Computed values

- MnBiS2Cl (010) in Pnma, No. 62, 7.7 Å film: HSE (remark: not the ground state) IP 6.13 eV
- AgZnGaTe3 (010) in Cm, No. 8, 10.8 Å film: GGA-PBEsol IP 5.06 eV